Calculated properties

r²SCAN ΔSCF on r²SCAN+rVV10 geometries predicts that a surface Mo atom (bonded to 2 O and 10 Mo, and to O of the adsorbate; 1.1 Å below the adsorbate-free surface's top heavy atom) beside intact adsorbed CO2 on p(2×1)-O/Mo(110) (0.5 ML, threefold hollow) (coverage 0.89 per nm²) has a Mo 3d5/2 core-level binding energy (CLBE, Fermi-level reference, aligned to one measured peak) of 228.45 eV, a Mo 3d5/2 binding energy shift relative to the substrate peak of 0.55 eV, an initial-state Mo 3d5/2 chemical shift referenced to the substrate signal of 0.66 eV and a final-state (screening) contribution to the Mo 3d5/2 binding energy shift from the substrate line of -0.11 eV.